DFT results

At the r2SCAN level, Lu2BeSi (lutetium beryllium silicide) in P21/m shows a bulk modulus of 84 GPa. At the r²SCAN+rVV10 level, Hg4SeS3 in Pmn21 shows a bulk modulus of 56 GPa. At the r²SCAN+rVV10 level, CuPt-type InGaP2 shows a bulk modulus of 78 GPa. According to r2SCAN, hR24-WB3 in R-3m has a bulk modulus of 300 GPa. At the r2SCAN level, Hf2PbC (hafnium lead carbide) in P63/mmc shows a bulk modulus of 134 GPa. At the r2SCAN level, the Hf-Nb-Ga compound Hf3Nb2Ga3 in P63/mcm shows a bulk modulus of 147 GPa. According to r2SCAN, Ho3Cu4Ge4 (holmium copper germanide) in Immm has a bulk modulus of 110 GPa. According to r²SCAN+rVV10, AuGaSe2 in Cc has a bulk modulus of 35 GPa.